DFT results

Compound; Space group; System; Method; Remark; Result
diamond-cubic Ge; -; Ga–O defect pair (Ga(Ge)–O(i)), lattice fixed at experiment, defect charge -1, C1 symmetry slightly distorted from Cs; r²SCAN; -; "mean distance from O to 2 Ge neighbours (for the defect's O, 64-site cell, one k-point) 1.784 Å; net spin moment 0 μB"
w-AlN; -; S–vacancy defect pair (S(N)–V(N)), charge -1, spin 1/2, about C1 symmetry, nucleus: S with 4 Al at 2.21 to 2.33 Å, part of the defect, 3.46 Å from the atom with the most spin; HSE; the isotropic part lacks core polarization; "isotropic ³³S hyperfine coupling a 2.80 MHz; axial ³³S hyperfine coupling b (A∥ = a + 2b) 0.16 MHz"
In-Ga-O in the amorphous phase (In:Ga at. ratio 1:1); -; O atom (bonded to 2 In and 1 Ga at 1.83 to 2.16 Å), no defects, quench #7; LAK on r2SCAN geometries; "such values missed their lab check; a learned potential made the glass"; quadrupole coupling C_Q of ¹⁷O 5.74 MHz
Cu; Fm-3m; Mn-S pair (Mn on Cu's site and S on Cu's site), 108-site supercell, 2.50 Å apart, on lattice sites 2.53 Å apart, sharing 4 host neighbours; PBEsol on rescaled r2SCAN geometries; the same calculation in r2SCAN missed its lab check on indium's pairs in Cu and Ag; binding energy (positive if they attract) 0.115 eV
Si(100)-(2×1) passivated with one Cl per dimer atom (two per dimer); -; "etch step (*Si)SiCl3 + F(g) → *Si• + SiCl3F(g) (F• breaking the last Si-Si back bond; once the site has reacted with 2 Cl2), periodic surface cell, 1.18 nm² in area"; RPBE//r2SCAN+rVV10; "not checked against measurements; includes the strain of a crowded layer"; "reaction energy (from the separated reactants to the separated products) -7.89 eV; reaction energy (from the separated reactants to the adsorbed products, before desorption) -7.70 eV; desorption energy of the gaseous product -0.19 eV"
one Br atom on free-standing monolayer 1H-WS2 with one S vacancy in the upper face; -; -; rev-vdW-DF2 on r2SCAN+rVV10 geometries; "r2SCAN+rVV10 missed the one such barrier measured; bonds of the sheet break open; partly strain, at r2SCAN+rVV10's lattice constant"; energy relative to an adatom on the pristine sheet (at the transition state for passing through) 6.75 eV
Co(CO)4* dissociation to Co(CO)3* and CO* on Al–Co-terminated CoAl(110) with an adlayer of 14.3 Al atoms nm⁻²; -; slab area 0.91 × 10⁻¹⁴ cm² per cell; harmonic transition-state theory on RPBE//rev-vdW-DF2; "the surface itself rearranges; no saddle was found on the path; may be too fast, as any rise to the separated fragments isn't counted"; "log10 of the forward rate constant in s⁻¹ (200 °C) -2.3; log10 of the forward rate constant in s⁻¹ (300 °C) 0.1; log10 of the forward rate constant in s⁻¹ (400 °C) 1.8; log10 of the reaction probability per collision from the gas (300 °C) -2.6"
RuTi; Pm-3m, No. 221; Na diffusion via vacancies, Ti sublattice, paired with V_Ti, rich limits at the elemental references or the onset of spontaneous vacancy formation, other compounds not considered; optB86b-vdW on r2SCAN geometries; "the same calculation in r2SCAN missed its lab check; may not be converged with the cell's size; an upper bound; diffusion in real samples may be far faster"; "activation energy of diffusion with equilibrium vacancies (Ru-rich) 4.90 eV; activation energy of diffusion with equilibrium vacancies (Ti-rich) 6.43 eV"
In-Zn-O in the amorphous phase (In:Zn at. ratio 1:2); -; "Zn atom (bonded to 5 O; to 4 O without the defect; 3.44 Å from the defect) at interstitial H (charge -1; as H on metal; nearest metals In at 1.8 Å, Zn at 1.9 Å, Zn at 2.1 Å, In at 2.9 Å and In at 2.9 Å)"; r²SCAN; "not checked against measurements; a learned potential made the glass; usually not the lowest form at this charge; without the cell's charged background, about 0.2 eV higher per unit of positive charge; with the core hole its sign may differ"; "initial-state Zn 1s binding-energy shift (relative to its element's mean in the defect-free film) -0.03 eV; initial-state Zn 1s binding-energy shift (relative to the same atom without the defect) -0.40 eV"
In-Ga-O in the amorphous phase (In:Ga at. ratio 2:1); -; "O atom (bonded to 2 In and 1 Ga; 2.63 Å from the defect) at an O vacancy holding one H (charge +1; as H on metal; the missing O was bonded to 2 In and 2 Ga; nearest metals In at 1.9 Å, Ga at 2.0 Å, In at 2.1 Å, Ga at 2.9 Å and Ga at 3.6 Å)"; r²SCAN; "not checked against measurements; a learned potential made the glass; includes a lasting rearrangement of the glass; without the cell's charged background, about 0.2 eV higher per unit of positive charge; with the core hole its sign may differ"; "initial-state O 1s binding-energy shift (relative to its element's mean in the defect-free film) -0.32 eV; initial-state O 1s binding-energy shift (relative to the same atom without the defect) -0.21 eV"
In-Ga-O in the amorphous phase (In:Ga at. ratio 1:5); -; "Ga atom (bonded to 5 O; 4.00 Å from the defect) at interstitial H (charge -1; as H on metal; nearest metals Ga at 1.6 Å, Ga at 2.1 Å, In at 2.9 Å, Ga at 3.0 Å and Ga at 3.0 Å)"; HSE06 on r2SCAN geometries; "such values missed their lab check; a learned potential made the glass; usually not the lowest form at this charge"; quadrupole coupling C_Q of ⁷¹Ga -24.8 MHz
hydrolysis of the Si-Si bond in SiF3-SiH2OH (a cluster model of silicon) in aqueous solution; -; in neat water with 3 additional explicit waters, associative route; ωB97M-V/SMD//B3LYP-D4; this method missed its lab check; "Gibbs energy of the reactant complex relative to the separated reactants (25 °C) 13.5 kJ/mol; Gibbs energy of the first transition state relative to the separated reactants (Si-O forms and H transfer, 25 °C) 35.7 kJ/mol; Gibbs energy of the first intermediate relative to the separated reactants (adduct, 25 °C) 8.3 kJ/mol; Gibbs energy of the second transition state relative to the separated reactants (Si-Si breaks, 25 °C) 83.5 kJ/mol; Gibbs energy of the second intermediate relative to the separated reactants (with the bond broken and a new group on the center, 25 °C) 62.5 kJ/mol; Gibbs energy of the third transition state relative to the separated reactants (2 H transfers, 25 °C) 82.4 kJ/mol"
single adsorbed aluminum atom on (111)-oriented silver strained 3% in biaxial tension; -; -; r2SCAN+rVV10; this method missed its lab check on metal adatoms; adsorption energy from the free atom (negative if bound) -2.711 eV
zinc-blende GaAs; -; Ga-site Sb, lowest formation energy configuration for each q; r²SCAN; -; "relaxation volume (charge 0) 21.8 Å³; slope of the formation energy with tensile biaxial strain in the (001) plane (charge 0) -113 meV/%; slope of the formation energy with tensile strain under uniaxial stress along [110] (charge 0) -56 meV/%"
WSi2; I4/mmm, No. 139; phosphorus trapped by the tungsten vacancy, P adjacent to 7 Si and 1 W; r²SCAN; not checked against measurements; "binding energy of interstitial P to the vacancy (positive if they attract, without zero-point energy) 4.42 eV; binding energy of interstitial P to the vacancy (positive if they attract, with zero-point energy) 4.44 eV"
the aqueous cleavage of the Ga-O bond of Ga(OH)2(H2O)-OSn(OH)3 (a cluster model of an oxide of In, Ga, Zn or Sn, such as IGZO or ITO) by H3PO4; -; 3 further explicit waters, etchant at 1 mol/L, a path on which the metal first binds the new group; PBE0-D3(BJ)/SMD//B3LYP-D4; "this method missed its lab check; includes the metal's uptake of water; the metal may hold too few waters; forms with a further bridge, which can be much lower, were left out"; Gibbs energy of the product complex relative to the separated reactants (25 °C) -82.5 kJ/mol
In-Ga-O in the amorphous phase (In:Ga at. ratio 1:2); -; "O atom (bonded to 1 In and 2 Ga; to 2 In and 2 Ga without the defect; 2.13 Å from the defect) at an O vacancy holding one H (charge +1; as H on metal; the missing O was bonded to 1 In and 2 Ga; nearest metals Ga at 1.9 Å, In at 2.2 Å, Ga at 2.3 Å, Ga at 3.1 Å and Ga at 3.7 Å)"; LAK on r2SCAN geometries; "such values missed their lab check; a learned potential made the glass"; quadrupole coupling C_Q of ¹⁷O 6.05 MHz
bare WC(0001), ending in W; -; ordered monolayer of the thiol C10H5F17S (R-SH → RS* + ½ H2, R = 1H,1H,2H,2H-perfluorodecyl), 3.42 molecules/nm², 1 per cell; BEEF-vdW on rev-vdW-DF2 geometries; "this kind of calculation missed its lab check; such changes were mostly too negative"; change in work function on coating -0.61 eV
c-In2O3; -; In-site Ru, charge +1, spin 1, on the In site with 6 O at a mean 2.18 Å, about Ci symmetry, nucleus: Ru with 6 O at 1.97 to 2.05 Å, part of the defect and with the most spin; HSE; "transition-metal guests' couplings missed their lab check; the orbital term is left out, and may be large"; "isotropic ¹⁰¹Ru hyperfine coupling a 75.0 MHz; axial ¹⁰¹Ru hyperfine coupling b (A∥ = a + 2b) -18.3 MHz"
zinc-blende ZnS; F-43m, No. 216; Ag–vacancy defect pair (Ag(Zn)–V(S)), lowest formation energy configuration for each q; HSE; not checked against measurements; "lowest principal value of the elastic dipole (positive if it expands the crystal) (charge -1, Fermi level at the valence band top) -12.5 eV; middle principal value of the elastic dipole (positive if it expands the crystal) (charge -1, Fermi level at the valence band top) -10.1 eV; highest principal value of the elastic dipole (positive if it expands the crystal) (charge -1, Fermi level at the valence band top) -10.1 eV"
Ta at the W(001)/TiN(001) coincidence interface; -; substituting on the most compressed W site, one solute atom per 0.80 nm², matched at 8:9 surface cells, rotated by 45°, TiN strained by -0.2% and -0.2%; r²SCAN; "not checked against measurements; an idealized interface, with no sites tried inside the TiN"; segregation energy from a substitutional site in bulk W (negative if bound) -0.11 eV
wurtzite Al0.75Y0.25N(0001) film sandwiched between two W(110) electrodes under short-circuit boundary conditions; -; film of 8 cation monolayers, minority cations ordered in zigzag chains, bcc W strained in-plane to the film, single-domain; RPBE on r2SCAN+rVV10 geometries; "the same calculation in HSE06 missed its lab check; the electrode is strained by up to 5.4%; an interface reacted"; "electron barrier (interface that the polarization points away from) 0.55 eV; electron barrier (interface that the polarization points toward) 1.36 eV; hole barrier (interface that the polarization points away from) 2.30 eV; hole barrier (interface that the polarization points toward) 1.50 eV"
HBr on an otherwise clean Re(0001) surface; -; coverage 0.95 × 10¹⁴ cm⁻², molecular state; RPBE; "the same calculation in r2SCAN+rVV10 missed its lab check; at best metastable, as a reacted form is lower in r2SCAN+rVV10"; adsorption energy (negative if bound) 0.01 eV
Ni2Si; Pnma, No. 62; Co2Si-type, b < a < c, uniaxial tension along [001], all other stress components relaxed; r²SCAN; -; lowest phonon frequency (over a small supercell's wavevectors without the translations, negative if imaginary, at 17.5% tensile strain) 0.94 THz